| compound | case | functional | remark | result |
|---|---|---|---|---|
| Si2(a) → 2 Si(a) over Ru(0001) | - | harmonic transition-state theory on optB88-vdW//rev-vdW-DF2 | the same calculation in rev-vdW-DF2 missed its lab check on barriers; an adsorbate's atoms are at most weakly bonded to each other | log10(kf/s⁻¹) at 200 °C 10.4; log10(kf/s⁻¹) at 300 °C 10.8; log10(kf/s⁻¹) at 400 °C 11.0 |
| reaction Rh(EtCp)(cod)* → Rh(cyclo[CH2CH2CHCHCH2CHCHCH])(EtCp)* + H* on Rh(111) | cod: 1,5-cyclooctadiene | harmonic transition-state theory on r²SCAN+rVV10//rev-vdW-DF2 | the same calculation in rev-vdW-DF2 missed its lab check on barriers; the slab's lower magnetic state isn't used | log10(kf/s⁻¹) at 200 °C 7.1; log10(kf/s⁻¹) at 300 °C 8.1; log10(kf/s⁻¹) at 400 °C 8.8; base-10 logarithm of the per-site reverse rate constant in s⁻¹ at 300 °C and unit coverages -11.1; common logarithm of the reaction probability per molecule striking the surface from the gas at 300 °C 0.0 |